With r2SCAN, we obtain for substitutional Ca (Ca_C) in diamond (carbon) (charge state -2) a diagonal element of the isotropic on-site force-constant matrix of Ca of 29.3 eV/Å².